## TiV₃(100) (space group P4/nmm, #129), 8.9-Å-thick slab
BEEF-vdW results
remark: doubtful: it includes the strain energy of another functional's geometry
E_surf: 2.25 J/m²

## TaV₅C₄, film, in (100) orientation,, around 12 Å in thickness, indices relative to the ordered structure's axes, outermost V exchanged for Nb
MS0 results
WF: 4.04 eV

## rhombohedral Bi2Se3 (space group R-3m), Co substituting for Bi, 1 in 14
evGW@r²SCAN results
remark: doubtful
calculated highest occupied to lowest unoccupied eigenvalue gap: 0.714 eV

## Mn₅Si₃ (space group P6₃/mcm, #193), point defect Sn_Si, 1 out of 12
r2SCAN results
cell length a: 7.033 angstrom
lattice constant c: 4.873 angstrom
mean distance between the dopant and its 11 nearest neighbours: 2.674 angstrom
relative change in mean atomic volume: 19.54 %